{"formula": "Ir segregant at the Σ3 (112)[11̄0] STGB in bcc Mo", "case": "substituting on the most compressed Mo site, one solute atom per 0.73 nm²", "xc": "r²SCAN", "remark": "this method missed its lab check", "solute binding energy relative to a substitutional site in bulk Mo, negative if bound [eV]": -0.18}